DFT results

Formula & System & Functional & Remark & Shortest Ru–Ru bond [Å] & Longest Ru–Ru bond [Å] & Ru–F(ads) bond length [Å] \\
\hline
pristine Ru(0001) & surface Ru atom (bonded to 9 Ru, and to F of the adsorbate; level with the adsorbate-free surface's top heavy atom; one of 2 alike) beside intact adsorbed SF4, 0.99 nm⁻² coverage & r2SCAN+rVV10 & at best metastable, as a reacted form is lower & 2.57 & 2.72 & 2.18 \\